Computed values

interstitial O near the interface of monoclinic ZrO2(001) on amorphous SiO2, 4.1 Å into the amorphous SiO2 from interface 1, bonded to 2 Si at charge 0, bonded to 2 Si at charge -2; DFT-r2SCAN (remark: one site in one model; a metastable level in HSE06; includes a wider rearrangement of the stack; the defect moves or rebonds away from this site; not converged with the cell's size; its depth differs with its charge; the same calculation in HSE06 missed its lab check); ε(-1/-2) − E$_{VBM}$ (monoclinic ZrO$_2$): 1.24 eV